{"compound": "low-cristobalite SiO2(101) (single-silanol coverage: 4.9 nm⁻²)", "system": "band of the C-H stretch of CH bonded to two C and Hf (5 modes per cell) at the reacting site before the step O-Hf(C5H5)(OH)2* + H2O → O-Hf(OH)3* + CpH (earlier: HfCp(NMe2)3 binds at O-H and loses NMe2 as HNMe2, then H2O replaces the grafted group's NMe2 with OH, releasing HNMe2 (twice)), lateral cell size 1.6 nm²", "method": "rev-vdW-DF2", "remark": "not checked against measurements", "infrared intensity I⊥ (per cell, field perpendicular to the surface plane) [km/mol]": 0.7}